GdLuO3 [R-3, rhombohedral], temperature: 300
functional: r²SCAN
share of the heat-carrying phonons' scattering that is by four-phonon collisions at 300 K by the Boltzmann equation in r2SCAN: 3.3 %
free path beyond which half of the heat is carried at 300 K by the Boltzmann equation in r2SCAN: 114.1 nm

MgAl2S4 [I-4, tetragonal], (1 0 0)-oriented surface
functional: r²SCAN
ionization potential: 6.62 eV

Mg4Si6O6N6Te [P-43m, cubic]
functional: r²SCAN
volume: 13.7 Å³/atom

In3GaS4 [R3m, rhombohedral]
functional: r²SCAN+rVV10
bulk modulus: 33 GPa